## amorphous Ta2O5 between TiN(001) electrodes with 5.2 more O per nm², O vacancy (1.9 Å into the amorphous Ta2O5 from the electrode's outer plane; nearest its centre are O at 1.8 Å, Ti at 2.2 Å and Ta at 2.4 Å) in a stack
PBEsol on r²SCAN geometries results
remark: atoms' shifts narrowly missed their lab check; one small model of the interface; a lower structure may be missing
initial-state O 1s binding-energy shift caused by the defect (one atom 3.0 Å from the defect's centre, the higher in value of 2 sorts there): 0.20 eV
initial-state O 1s binding-energy shift caused by the defect (one atom 3.1 Å from the defect's centre): 0.03 eV
initial-state N 1s binding-energy shift caused by the defect (one atom 3.1 Å from the defect's centre): 0.17 eV
initial-state Ti 2p binding-energy shift caused by the defect (one atom 3.2 Å from the defect's centre): 0.00 eV
initial-state Ti 2p binding-energy shift caused by the defect (one atom 3.3 Å from the defect's centre): 0.03 eV
initial-state O 1s binding-energy shift caused by the defect (one atom 3.3 Å from the defect's centre): 0.02 eV

## amorphous SiO2 on amorphous InGaZnO4 (model 2), interstitial H (charge +1; 0.6 Å into the amorphous InGaZnO4 from the interface; nearest its centre are H at 0.0 Å, O at 1.0 Å and O at 2.1 Å) in a stack
PBEsol on HSE06 geometries results
remark: atoms' shifts narrowly missed their lab check; one small model of the interface; atoms move off their sites
initial-state O 1s binding-energy shift caused by the defect (one atom 1.0 Å from the defect's centre): 1.02 eV
initial-state O 1s binding-energy shift caused by the defect (one atom 2.1 Å from the defect's centre): 0.61 eV
initial-state O 1s binding-energy shift caused by the defect (one atom 2.4 Å from the defect's centre): 1.05 eV
initial-state Si 2p binding-energy shift caused by the defect (one atom 2.5 Å from the defect's centre): 0.81 eV
initial-state Ga 2p binding-energy shift caused by the defect (one atom 2.5 Å from the defect's centre): 0.60 eV
initial-state O 1s binding-energy shift caused by the defect (one atom 2.6 Å from the defect's centre): 0.45 eV